AgLaTe₂ [R3̄m, No. 166] | optB88-vdW | conduction-band effective mass 0.62 mₑ